{"compound": "InGaAlAs3", "space_group": "P3m1", "system": "(11-20) surface, 6.2 Å film", "method": "DFT-HSE06", "electron affinity [eV]": 4.60}
{"compound": "SnPtS₂Se₂", "space_group": "C2/m", "system": "two-dimensional crystal, 1-layer slab", "method": "HSE06@PBE", "electron affinity [eV]": 4.48}
{"compound": "3C-silicon carbide", "system": "(1 1 0) facet, d_slab = 6.2 Å, hydrogen termination", "method": "PBEsol+D3", "electron affinity [eV]": 2.74}
{"compound": "CaBiS₂F", "system": "two-dimensional crystal", "method": "PBE+D3(BJ)", "electron affinity [eV]": 4.18}